Crystal  Symmetry  Method  Lattice constant a [Å]  Lattice constant b [Å]  Lattice constant c [Å]  Density [g/cm³]  Mean distance to the nearest neighbour [Å]
GeSi₃O₈  Cmmm  DFT (PBEsol)  6.010  6.051  5.493  4.736  1.789